crystal, space group, functional, remark, energy relative to the I41/amd structure [meV/atom]
H2O, P42nm, PBEsol+D3, doubtful: it includes the strain energy of another functional's geometry, 1.51